one-shot HSE06 on r²SCAN+rVV10 orbitals and geometries gives an M-phase (P21/c) Hf0.5Zr0.5O2 (-111) film with 5 layers of metal ions and vacuum on both sides (Hf and Zr ordered on alternating planes, unpassivated) (remark: not checked against measurements; the k-mesh can miss a band edge) an electron affinity (from the bulk band edge, mean of both faces) of 2.50 eV.